According to TM, a (110)-oriented surface of ZrMoO<sub>4</sub> (I4<sub>1</sub>/amd, no. 141) (7.0 Å film) has a highest spin magnetic moment among all atomic sites of 1.676 μB.

At the r2SCAN level, the (010) surface of Ca2CoTeO6 (P21/c) (11.2 Å film) shows a highest spin magnetic moment among all atomic sites of 2.862 μB.

At the HSE06 level, In on the Ru site (InRu) in RuIrCo (I4mm, no. 107) (1 in 9) shows a highest spin magnetic moment among all atomic sites of 2.276 μB.

At the TM level, KCrS<sub>2</sub> (R3m, no. 160) shows a highest spin magnetic moment among all atomic sites of 2.966 μB. As measured, KCrS2 (R-3m) has an ordered moment of 3.04 μB (for Cr, powder neutron diffraction).

At the r2SCAN level, L12 CrCo<sub>3</sub> (remark: doubtful: the cells may be in different spin or electronic states, so their differences needn't come from the stated change) shows a highest spin magnetic moment among all atomic sites of 1.480 μB.

According to HSE06, a (10-10)-oriented slab of ScCoGe (about 11 Å thick (on the ordered crystal's own axes), with Hf for the outermost Sc) (remark: doubtful) has a highest spin magnetic moment among all atomic sites of 1.925 μB.

According to rSCAN, N on the O site (NO) (6-fold site) in La<sub>2</sub>O<sub>3</sub> (C2/m, no. 12) (under -1% of biaxial strain in the (11-20) plane, 1 in 18) has a highest spin magnetic moment among all atomic sites of 0.563 μB.

At the PBEsol level, MnAgCuAl (F-43m, no. 216) shows a highest spin magnetic moment among all atomic sites of 3.533 μB, a magnetocrystalline anisotropy energy E<sub>MCA</sub> (positive favors an easy axis) of 0.000 meV/atom, a MAE density (easy axis if positive) of 0.000 MJ/m³ and an orbital contribution to the magnetic moment of the most magnetic element of 0.003 μB.